Calculated properties

According to G₀W₀@r²SCAN (with r²SCAN's spin-orbit coupling added), Ag$_{3}$AuS$_{2}$ (space group R$\bar{3}$m, #166) has a computed G0W0+SOC direct band gap of 3.00 eV and a computed G0W0+SOC direct–fundamental gap difference of 0.00 eV. At the G₀W₀@r²SCAN (with r²SCAN's spin-orbit coupling added) level, Li$_{2}$Sn$_{2}$S$_{3}$ (space group C2/m, #12) shows a computed G0W0+SOC direct band gap of 1.30 eV and a computed G0W0+SOC direct–fundamental gap difference of 0.33 eV. At the G₀W₀@r²SCAN (with r²SCAN's spin-orbit coupling added) level, Mg2ZnS3 (space group Cmc21) shows a computed G0W0+SOC direct band gap of 4.91 eV and a computed G0W0+SOC direct–fundamental gap difference of 0.00 eV. At the G₀W₀@r²SCAN (with r²SCAN's spin-orbit coupling added) level, CdSiF$_{6}$ (space group R$\bar{3}$, #148) shows a computed G0W0+SOC direct band gap of 10.27 eV and a computed G0W0+SOC direct–fundamental gap difference of 0.30 eV.